DFT results

* ordered Hf0.5Zr0.5O2 [Cmmm, no. 65]: LAK (remark: doubtful: it includes the strain energy of another functional's geometry) energy relative to the Pc structure 27.68 meV/atom